Computed values

Crystal  Symmetry  Case  Method  Result
VRh2Ga (100)  #139  7.8 Å thick  SOGGA  density of states within about 0.2 eV of the Fermi level 1.045 states/eV per atom; spin polarisation near the Fermi level 30.08 %; largest spin moment on one atom 1.569 μB
CoAgCu3  I4mm  -  r2SCAN  lattice constant a 2.611 Å; lattice constant c 18.46 Å
SnSSe  I212121  -  HSE06  lattice constant a 6.049 Å; lattice constant b 6.271 Å; lattice constant c 10.05 Å
KLiZnTe2  I-4m2  -  HSE06  energy of formation -0.99 eV per atom